Ca4AsP11 (No. 1) was studied in r2SCAN, where its static dielectric constant equals 18.
weberite strontium pyroantimonate (biaxially strained by -0.8% in the (001) plane) was studied in PBEsol, where its static dielectric constant equals 15.